Simulation summary

Within r2SCAN, BaPt$_{2}$Al$_{5}$ (Immm, no. 71) is found to have a plasma frequency of 4.69 eV, an rms band velocity at the Fermi level of 7.73 ×10⁵ m/s, a bulk resistivity × electron mean free path of 18.7 ×10⁻¹⁶ Ω m², a minimum plasma energy ħω_p of 3.81 eV, a largest principal plasma frequency of 5.72 eV and a ρλ product along the best axis of 13.0 ×10⁻¹⁶ Ω m². Within r2SCAN, SrY$_{3}$ (P$\bar{6}$m2, no. 187) is found to have a plasma frequency of 1.68 eV, an rms band velocity at the Fermi level of 2.20 ×10⁵ m/s, a bulk resistivity × electron mean free path of 41.6 ×10⁻¹⁶ Ω m², a minimum plasma energy ħω_p of 1.14 eV, a largest principal plasma frequency of 1.90 eV and a ρλ product along the best axis of 34.7 ×10⁻¹⁶ Ω m². Within r2SCAN+rVV10, Mg$_{2}$Sn$_{2}$Bi (P2$_{1}$/m, no. 11) is found to have a plasma frequency of 7.05 eV, an rms band velocity at the Fermi level of 11.5 ×10⁵ m/s, a bulk resistivity × electron mean free path of 12.1 ×10⁻¹⁶ Ω m², a minimum plasma energy ħω_p of 5.49 eV, a largest principal plasma frequency of 8.34 eV and a ρλ product along the best axis of 9.36 ×10⁻¹⁶ Ω m². Within r2SCAN, HfIr3B4 (P63/m) is found to have a plasma frequency of 3.07 eV, an rms band velocity at the Fermi level of 3.68 ×10⁵ m/s, a bulk resistivity × electron mean free path of 20.0 ×10⁻¹⁶ Ω m², a minimum plasma energy ħω_p of 2.43 eV, a largest principal plasma frequency of 4.05 eV and a ρλ product along the best axis of 12.0 ×10⁻¹⁶ Ω m². Within r2SCAN, AgAu5Zn4 (P4/mmm) is found to have a plasma frequency of 8.33 eV, an rms band velocity at the Fermi level of 13.2 ×10⁵ m/s, a bulk resistivity × electron mean free path of 9.61 ×10⁻¹⁶ Ω m², a minimum plasma energy ħω_p of 7.65 eV, a largest principal plasma frequency of 8.64 eV and a ρλ product along the best axis of 8.74 ×10⁻¹⁶ Ω m². Within r2SCAN, MnCo$_{3}$ (I4/mmm, no. 139) is found to have a plasma frequency of 5.99 eV, an rms band velocity at the Fermi level of 5.18 ×10⁵ m/s, a bulk resistivity × electron mean free path of 9.45 ×10⁻¹⁶ Ω m², a minimum plasma energy ħω_p of 5.85 eV, a largest principal plasma frequency of 6.05 eV and a ρλ product along the best axis of 8.43 ×10⁻¹⁶ Ω m². Within r2SCAN, BaZn$_{4}$Sn$_{3}$ (P4/mmm, no. 123) is found to have a plasma frequency of 4.06 eV, an rms band velocity at the Fermi level of 7.17 ×10⁵ m/s, a bulk resistivity × electron mean free path of 22.7 ×10⁻¹⁶ Ω m², a minimum plasma energy ħω_p of 3.25 eV, a largest principal plasma frequency of 4.41 eV and a ρλ product along the best axis of 20.1 ×10⁻¹⁶ Ω m². Zr$_{3}$RuS$_{6}$ (R$\bar{3}$, no. 148) was studied in r2SCAN, where its plasma frequency equals 2.46 eV, its rms band velocity at the Fermi level equals 3.16 ×10⁵ m/s, its bulk resistivity × electron mean free path equals 26.8 ×10⁻¹⁶ Ω m², its minimum plasma energy ħω_p equals 1.88 eV, its largest principal plasma frequency equals 2.71 eV and its ρλ product along the best axis equals 22.5 ×10⁻¹⁶ Ω m². Within r2SCAN, La$_{2}$Ga$_{2}$Al (C2/m, no. 12) is found to have a plasma frequency of 1.64 eV, an rms band velocity at the Fermi level of 2.37 ×10⁵ m/s, a bulk resistivity × electron mean free path of 49.6 ×10⁻¹⁶ Ω m², a minimum plasma energy ħω_p of 1.37 eV, a largest principal plasma frequency of 1.90 eV and a ρλ product along the best axis of 38.1 ×10⁻¹⁶ Ω m². Within r2SCAN, BaPdGaGe$_{2}$ (I$\bar{4}$m2, no. 119) is found to have a plasma frequency of 3.70 eV, an rms band velocity at the Fermi level of 6.14 ×10⁵ m/s, a bulk resistivity × electron mean free path of 22.9 ×10⁻¹⁶ Ω m², a minimum plasma energy ħω_p of 2.85 eV, a largest principal plasma frequency of 4.06 eV and a ρλ product along the best axis of 19.9 ×10⁻¹⁶ Ω m². Within r2SCAN, NbPt$_{2}$Be (P4/mmm, no. 123) is found to have a plasma frequency of 5.84 eV, an rms band velocity at the Fermi level of 6.90 ×10⁵ m/s, a bulk resistivity × electron mean free path of 11.5 ×10⁻¹⁶ Ω m², a minimum plasma energy ħω_p of 5.03 eV, a largest principal plasma frequency of 6.21 eV and a ρλ product along the best axis of 9.88 ×10⁻¹⁶ Ω m². Within r2SCAN, Ag$_{4}$Zn (R$\bar{3}$m, no. 166) is found to have a plasma frequency of 8.60 eV, an rms band velocity at the Fermi level of 14.1 ×10⁵ m/s, a bulk resistivity × electron mean free path of 9.61 ×10⁻¹⁶ Ω m², a minimum plasma energy ħω_p of 8.57 eV, a largest principal plasma frequency of 8.61 eV and a ρλ product along the best axis of 9.39 ×10⁻¹⁶ Ω m².